Ga3PAsSb (Imm2); PET-OMat-S (machine-learned potential); compression modulus 57 GPa
TiNbZn4 (F-43m); MACE-MPA-0 (machine-learned potential); isotropic shear modulus μ (Hill approximation) 67.24 GPa; VRH-averaged elastic modulus E 173.0 GPa; elastic constant C11 228.9 GPa; elastic constant C12 88.28 GPa; elastic constant C44 65.27 GPa; ν_VRH 0.287
CdHgSeTe (R3m), biaxially strained by +2% in the (0001) plane; r²SCAN (remark: without LO-TO splitting); highest optical phonon frequency at Γ 165 cm-1
tetragonal magnesium dihydride, under an applied pressure of 3 GPa; GGA-PBEsol; elastic constant C33 149.2 GPa; elastic constant C44 39.89 GPa; ν_VRH 0.321; longitudinal acoustic velocity (polycrystalline average) 7.929 km s⁻¹; S-wave velocity of the polycrystalline material 4.074 km s⁻¹; elastic-constant Debye temperature TD 641.7 K
Y2S2BrI (Pmm2); PET-OMat-S+D3(BJ) (machine-learned potential); volume per atom 30.9 Å^3/atom
L12 TaCo3 (Pm-3m), biaxially strained by +0.75% in the (001) plane; HSE (remark: without LO-TO splitting); highest optical phonon frequency at Γ 307 cm-1
LuHfSbO6 (P312); r²SCAN; formation energy from the elements -2.92 eV atom⁻¹
NaAgHgSiSeTe3 (P1); LDA; volume per atom 27.9 Å^3/atom